Simulation summary

At the MACE-MPA-0 (machine-learned potential) level, SrPb5Te6 in C2/m shows a bulk modulus B0 of 37 GPa.
At the LDA level, Pb2HgSnSe4 in P2/m shows a bulk modulus B0 of 62 GPa.
At the r2SCAN level, Mg3SrGe2 in Pn-3m shows a bulk modulus B0 of 43 GPa.
At the PBEsol level, Al5P4Sb in I-4 shows a bulk modulus B0 of 79 GPa.
According to PBEsol, Sn9Si in I-4 has a bulk modulus B0 of 45 GPa.
At the PBEsol level, SnMgCa in P63mc shows a bulk modulus B0 of 41 GPa.
According to PBEsol, Li2NaAs in R3m has a bulk modulus B0 of 23 GPa.
At the MACE-MPA-0 (machine-learned potential) level, Sn3Y4Ge in Cm shows a bulk modulus B0 of 66 GPa.
At the r2SCAN level, RuSe2 in Pa-3 shows a bulk modulus B0 of 150 GPa.
According to HSE06, Pt3V2 in I4/mmm has a bulk modulus B0 of 271 GPa.
According to HSE06, AlCuAuZr in F-43m has a bulk modulus B0 of 141 GPa.
According to PET-OMat-S (machine-learned potential), Nb3Mo3N4 in P4mm has a bulk modulus B0 of 293 GPa.